With r²SCAN, we obtain for a neutral interstitial H atom in rhombohedral RbTlC2O6 in R-3 (supercell of 30 atoms) a net magnetic moment of the simulation cell (spin only) of 1 μ_B and a max. atomic spin moment ms of 0.243 μ_B.